DFT results

## elementary step Zn(C₂H₅)Cl* + * → Zn(C₂H₅)* + Cl* on Ru(0001)
harmonic transition-state theory on optB88-vdW//rev-vdW-DF2 results
remark: the same calculation in rev-vdW-DF2 missed its lab check on barriers; no saddle, as the path falls straight to the products; a reactant or product has no intact minimum
log10 of the backward rate constant in s⁻¹ (300 °C, per site at unit coverages): 4.0

## SiF₂I₂(ads) → SiFI₂(ads) + F(ads) on Si-terminated tetragonal WSi₂(112)
harmonic transition-state theory on rev-vdW-DF2 results
remark: this method missed its lab check on barriers; the surface itself rearranges; a lower path, on which other bonds change too, may exist
log10 of the backward rate constant in s⁻¹ (300 °C, per site at unit coverages): -5.8